Within GGA-PBEsol, VSe2 (Pnma) (lattice fixed to that of HfSe2) is found to have a calculated band gap of 0.00 eV. Within r²SCAN, CrVC (P3m1) (remark: doubtful: the cells may be in different spin or electronic states, so their differences needn't come from the stated change) is found to have a lowest optical phonon at the zone centre (negative if imaginary) of 249.1 cm⁻¹. Al2InNiAu2Ti3 (Amm2) was studied in r²SCAN, where its density equals 8.691 g/cm³, its mean distance to the nearest neighbour equals 2.582 Å, its lattice constant a equals 3.171 Å, its lattice constant b equals 12.69 Å, its lattice constant c equals 7.264 Å and its mean distance from the Au site to its 11 nearest neighbours equals 2.841 Å. Al3CoTa2 (R-3m) was studied in HSE, where its density of states within about 0.2 eV of the Fermi level equals 0.549 states/eV per atom, its shear modulus (Hill average) equals 112.2 GPa, its Young's modulus (Hill average) equals 281.0 GPa, its elastic constant C11 equals 318.3 GPa, its elastic constant C12 equals 123.3 GPa and its elastic constant C13 equals 110.2 GPa.